Calculated properties

| formula | case | method | remark | result |
|---|---|---|---|---|
| additional zirconium atom in the amorphous Ru50Zr50 matrix | optimized from starting points in the largest free-volume pockets, avg. over sites | PBEsol on r²SCAN geometries | not checked against measurements; a learned potential made the glass; other atoms move most in some hops | solution energy at the easiest hop's saddle (against bulk Zr) 1.14 eV |
| an extra Re atom in amorphous W2C | relaxed from the largest voids, mean over sites | PBEsol on r²SCAN geometries | the same calculation in r2SCAN missed its lab check; a learned potential made the glass; an estimate, as the glass settled further at some sites; the glass settled further at some sites; other atoms move most in some hops; single hops understate the barrier to diffusion | solution energy at the easiest hop's saddle (against bulk Re) 2.81 eV |
| additional platinum atom in the amorphous Ta2N matrix | optimized from starting points in the largest free-volume pockets, avg. over sites | RPBE on r²SCAN geometries | the same calculation in r2SCAN missed its lab check; a learned potential made the glass; other atoms move most in some hops; some hops don't start from their lowest state; an estimate, as the glass settled further at some sites; single hops understate the barrier to diffusion | solution energy at the easiest hop's saddle (against bulk Pt) 1.24 eV |